First-principles data

Q: What does r²SCAN give for MgCd2TeO6 (Fm-3m)?
A: The atomic volume is 12 A^3/atom.